crystal  symmetry  system  method  remark  result
ordered AlP$_{0.4}$As$_{0.4}$Sb$_{0.2}$  Imm2  -  DFT (LDA)  doubtful  hole effective mass (harmonic mean over directions) 0.397 m_0
ordered ZnS$_{0.5}$Se$_{0.5}$  Cm  -  DFT-PBE  -  hole effective mass (harmonic mean over directions) 0.366 m_0
HfSiC$_2$  P3m1  -  PW91  -  hole effective mass (harmonic mean over directions) 0.883 m_0
Ti3ZrO8  Pmm2  on the lattice of Hf3ZrO8  DFT-PBE  doubtful  hole effective mass (harmonic mean over directions) 1.565 m_0
gallium vanadate (GaVO$_4$)  Cmmm  -  PBE+U  -  hole effective mass (harmonic mean over directions) 1.810 m_0
ordered Ba$_{0.5}$Sr$_{0.5}$ZrO$_3$  P4/mmm  -  DFT-PBEsol  doubtful  hole effective mass (harmonic mean over directions) 1.205 m_0
ordered Hf$_{0.5}$Ti$_{0.5}$S$_2$  P-4m2  -  DFT-PBE  doubtful: the gap is so narrow that the bands may be inverted  hole effective mass (harmonic mean over directions) 0.281 m_0
scandium niobate (ScNbO$_4$)  Cmmm  -  DFT-PBE  -  hole effective mass (harmonic mean over directions) 2.024 m_0
HAlO2  -  sheet, +2.4% uniaxial strain in its plane, at right angles to a shortest lattice vector  r2SCAN+D4  doubtful: the differences between the cells may be largely numerical noise or rounding  hole effective mass (harmonic mean over directions) 0.762 m_0
trigonal lithium niobate  -  -3% [11-20] uniaxial strain, lateral dimensions fixed  DFT-PBEsol  -  hole effective mass (harmonic mean over directions) 1.739 m_0; total energy per atom referenced to zero strain 6.468 meV atom⁻¹; σ$_{uniaxial}$ (tensile > 0) -6.468 GPa
strontium mercury oxide (SrHgO$_2$)  Pnma  -  DFT-PBE  -  hole effective mass (harmonic mean over directions) 0.552 m_0
ScGe$_2$SbTe$_5$  P3m1  (0001) plane strained biaxially by +0.75%  DFT (LDA)  -  hole effective mass (harmonic mean over directions) 0.140 m_0
ordered AlP$_{0.25}$As$_{0.75}$  Pmm2  (001) plane strained biaxially by -2.4%  DFT (r2SCAN)  doubtful  hole effective mass (harmonic mean over directions) 0.418 m_0
indium gallium aluminum nitride (InGaAlN$_3$)  P3m1  -  DFT-PBEsol  -  hole effective mass (harmonic mean over directions) 0.563 m_0
In3Ga2Al3P8  Cm  +1.5% biaxial strain in the (001) plane, other dimensions held  DFT-PBEsol  -  hole effective mass (harmonic mean over directions) 0.227 m_0; total energy per atom referenced to zero strain 5.464 meV atom⁻¹; ⟨σ$_∥$⟩ (tension positive) 2.631 GPa
CdCu$_3$SnSiO$_8$  R3m  -  DFT-PBEsol  doubtful: the gap is so narrow that the bands may be inverted  hole effective mass (harmonic mean over directions) 1.863 m_0